Simulation summary

Al2Ru4NbTi (space group P4/mmm); AM05; density of states within about 0.2 eV of the Fermi energy: 0.551 states/eV per atom
TiTaSi4 (space group F222), at 12 GPa; RPBE; density of states within about 0.2 eV of the Fermi energy: 0.245 states/eV per atom
NiCoRuGe6 (space group P3m1); DFT (PBEsol); density of states within about 0.2 eV of the Fermi energy: 0.440 states/eV per atom
NiAs-type MoN, -2.4% biaxial strain parallel to (10-10); DFT (PBEsol); density of states within about 0.2 eV of the Fermi energy: 0.449 states/eV per atom; Fermi-surface average of vF: 7.176 10⁵ m/s; direction-averaged in-plane stress σip (positive for tension): -20.35 GPa
NbTaN2 (space group P-3m1), on the lattice of HfTaN2; DFT (PBEsol); density of states within about 0.2 eV of the Fermi energy: 0.362 states/eV per atom; Fermi-surface average of vF: 3.879 10⁵ m/s; orientationally averaged unscreened plasma frequency: 4.437 eV; Drude ħω_p (ab-plane component): 4.696 eV; free-carrier plasma energy in the c direction: 3.868 eV; (ρλ)_avg over directions: 14.07 10⁻¹⁶ Ω m²
RuMgP2 (space group R3m), at 1 GPa; r2SCAN meta-GGA; density of states within about 0.2 eV of the Fermi energy: 0.830 states/eV per atom; Fermi-surface average of vF: 3.480 10⁵ m/s
ZnCu2Ni (space group P4/mmm), at 12 GPa; DFT (PBEsol); density of states within about 0.2 eV of the Fermi energy: 0.268 states/eV per atom; Fermi-surface average of vF: 6.553 10⁵ m/s
Cu2LaSi2 (space group I4/mmm), +4.5% uniaxial strain parallel to [110]; DFT (PBEsol); density of states within about 0.2 eV of the Fermi energy: 0.289 states/eV per atom; energy relative to the unstrained structure: 13.26 meV/atom